GeSi₁₁C₁₂(101̄0) in No. 157, against: water / HSE06, as a correction to r²SCAN+rVV10 / HSE06 depth of the valence band maximum below the vacuum level 6.21 eV / electron affinity (EA) from the HSE06 hybrid functional 3.06 eV
Bi₂Se₃ in No. 166 / the study of doping limits (r²SCAN+rVV10, against HSE06's band edges) / upper limit of the Fermi level under n-type doping, measured down from the CBM -0.26 eV / Fermi-level limit for hole doping, measured upward from the top of the valence band -0.06 eV